Simulation summary

rhombohedral HfRh4Zn3 (R-3m) was studied in r2SCAN meta-GGA, where its mean Bader basin volume V_Bader of Hf equals 11.7 Å3, its mean Bader basin volume V_Bader of Rh equals 17.2 Å3 and its mean Bader basin volume V_Bader of Zn equals 11.1 Å3.
monoclinic Sc4Ta2Ga3N3 (C2/c) was studied in r2SCAN meta-GGA, where its mean Bader basin volume V_Bader of Sc equals 10.3 Å3, its mean Bader basin volume V_Bader of Ta equals 15.3 Å3, its mean Bader basin volume V_Bader of Ga equals 23.4 Å3 and its mean Bader basin volume V_Bader of N equals 12.4 Å3.